## O interstitial in low-density amorphous InGaZnO4 (5.53 g/cm³), at a site where it rests at charge 0 as a peroxide ion, with O bonded to Ga at 1.86 Å, and O bonded to Zn at 2.12 Å, Zn at 2.14 Å, In at 2.22 Å
HSE06 (relaxed in HSE06) results
remark: a learned potential made the glass; not checked against measurements, and a related check on crystals missed; the RPA puts such levels lower in energy; one site in one model; the glass itself moved as HSE06 relaxed it
transition level (2-/0) below Ec: 0.70 eV